Computed values

We ran LAK on r²SCAN geometries on an In atom (neighbours O at 2.01, 2.07, 2.09, 2.13 and 2.61 Å; nearest metal In at 3.33 Å; 2.3 Å from the defect) at an O vacancy (charge +1; the missing O was bonded to 4 In; nearest metals In at 1.9 Å, In at 2.2 Å, In at 2.3 Å, In at 2.6 Å and In at 3.6 Å) in amorphous In2O3 (remark: a learned potential made the glass; it may ionize in a larger cell; this form is never the stable one in HSE06) and found that its s contribution to the local spin moment in the PAW sphere is 0.003 electrons, its n_p↑ − n_p↓ within the atomic PAW sphere is 0.001 electrons and its n_d↑ − n_d↓ in the atom's PAW sphere is 0.003 electrons.
When MoHOCl3* + H* → MoOCl3* + H2* on Mo(110) is calculated with rev-vdW-DF2 (remark: this method puts whole depositions too far uphill), the surface reaction energy ΔE, each adsorbate in its own cell is 0.46 eV.